First-principles data

| Crystal | Space group | System | experimental value | Theory | Computed energy band gap [eV] |
|---|---|---|---|---|---|
| Co4Zn | I4/m | at 16 GPa | - | PBEsol+DMFT | 0.00 |
| yttrium sulfide (Y2S3) | Fddd | - | Y2S3 (monoclinic, P21/m): band gap 2.58 eV | LDA | 1.62 |
| Na2HgCl4 | Cmmm | - | - | HSE06 | 3.60 |
| hafnium vanadium tungsten silicide HfVWSi6 | Fmm2 | - | - | r²SCAN | 0.00 |